First-principles data

PBE0 predicts that Rb4Hf2B7N7F12 in P1 has a band gap by PBE0 of 6.80 eV. PBE0 gives cubic perovskite RbCdF3 a band gap by PBE0 of 5.99 eV.